Computed values

Formula; System; Method; Remark; Nearest-neighbor distance from the molecule's F to surface Mo [angstrom]; z-position of the precursor Mo relative to the top heavy atom of the undisturbed layer [angstrom]; net Bader charge of the adsorbed molecule [e]
bare Mo(110) slab; "MoF6 adsorbed on a full inhibitor layer of ethanol (bound by EtOH → C2H5O* + ½ H2; 5.9 per nm²), less one molecule per cell,, slab cell with a surface area of 1.54 nm²"; r2SCAN+rVV10; "the inhibitors move aside, over an unknown barrier; the reference layer relaxed to a lower form"; 2.13; -0.4; -1.94